Computed values

According to DFT (r2SCAN), Si on B's site next to Si on B's site in h-BN in P63/mmc (at the measured lattice, charge 0) (remark: such values missed their lab check) has a defect-induced change in the 1s binding energy of one nitrogen atom 0.9 Å from the center of the defect (initial-state model, relative to the perfect crystal) of -0.53 eV, a defect-induced change in the 1s binding energy of one nitrogen atom 2.0 Å from the center of the defect (initial-state model, relative to the perfect crystal) of 0.28 eV, a defect-induced change in the 1s binding energy of one nitrogen atom 2.1 Å from the center of the defect (initial-state model, relative to the perfect crystal) of -0.29 eV, a defect-induced change in the 1s binding energy of one nitrogen atom 2.7 Å from the center of the defect (initial-state model, relative to the perfect crystal) of 0.26 eV, a defect-induced change in the 1s binding energy of one nitrogen atom 2.8 Å from the center of the defect (initial-state model, relative to the perfect crystal) of -0.52 eV and a defect-induced change in the 1s binding energy of one nitrogen atom 3.0 Å from the center of the defect (initial-state model, relative to the perfect crystal) of 2.08 eV.